1. tetragonal Ta₈W (I4/mmm): DFT-r2SCAN calculated VBM–CBM gap 0.0 eV
2. SrSc2O4 (Cmcm): DFT-r2SCAN calculated VBM–CBM gap 3.3 eV
3. orthorhombic KFe₂S₃ (Cmcm): DFT-r2SCAN calculated VBM–CBM gap 1.3 eV
4. monoclinic SrCoTeO₆ (C2): r²SCAN+U calculated VBM–CBM gap 1.9 eV
5. orthorhombic V₆Al₂C (Immm): DFT-r2SCAN calculated VBM–CBM gap 0.0 eV
6. tetragonal CaC₄O₄ (calcium squarate) (I4₁/amd): DFT-r2SCAN calculated VBM–CBM gap 4.3 eV
7. monoclinic La₃Si₂O₇Cl₃ (P2₁): DFT-r2SCAN calculated VBM–CBM gap 4.8 eV
8. orthorhombic BaAl₂Se₄ (Cccm): r²SCAN+rVV10 calculated VBM–CBM gap 3.5 eV
9. rhombohedral NaBa₃SbO₆ (R3̄c): DFT-r2SCAN calculated VBM–CBM gap 3.7 eV
10. TlCr3S5 (C2/m): DFT-r2SCAN calculated VBM–CBM gap 0.8 eV
11. rhombohedral Ag₂TiTeO₆ (R3): DFT-r2SCAN calculated VBM–CBM gap 1.3 eV
12. monoclinic SnMoO₂ (P2/c): r²SCAN+U+rVV10 calculated VBM–CBM gap 0.0 eV
13. tetragonal Sr₄CaSe₅ (I4/mmm): r²SCAN+rVV10 calculated VBM–CBM gap 2.5 eV
14. orthorhombic Gd₇YO₁₂ (I2₁2₁2₁): DFT-r2SCAN calculated VBM–CBM gap 4.0 eV
15. trigonal LiYCu₂P₂ (P3̄m1): DFT-r2SCAN calculated VBM–CBM gap 0.0 eV
16. orthorhombic Sr₄RhNbO₈ (Cmmm): DFT-r2SCAN calculated VBM–CBM gap 1.7 eV